{"compound": "orthorhombic discandium trisulfide (Sc2S3)", "space_group": "#71", "system": "non-spin-polarized", "experimental value": "Sc2S3 (Fddd): cohesive energy 5.71 eV per atom (heats of formation); Sc2S3 (Sc2S3 type, orthorhombic, Fddd): density 2.89 g/cm³ (298 K)", "method": "r2SCAN", "mass density [g cm⁻³]": 2.86, "atomization energy per atom [eV/atom]": 5.57}
{"compound": "tetragonal KBaTeF", "space_group": "#129", "method": "r2SCAN+rVV10", "magnetic moment per atom [μB per atom]": 0.00}